Calculated properties

| compound | method | stretched N-H bond length in the TS geometry (bond breaking) [Å] | modulus of the imaginary harmonic frequency of the transition structure on a rigid slab [cm^-1] | q_Bader(ads) at the TS [e] | E_ZPE(TS) − E_ZPE(IS) [eV] |
|---|---|---|---|---|---|
| HN(CH3)2* → N(CH3)2* + H*, Al/Cu-terminated η2-CuAl(001), axes b < c < a | rev-vdW-DF2 | 1.57 | 1065 | -0.94 | -0.25 |
| Mo(NH2)(PF3)4* → Mo(NH)(PF3)4* + H* on the Mo/N-terminated β-Mo2N(001) surface | rev-vdW-DF2 | 1.35 | 1153 | -1.54 | -0.21 |